Computed values

| formula | symmetry | theory | computed Eg [eV] |
|---|---|---|---|
| Na2InI3 | Immm | SCAN | 2.61 |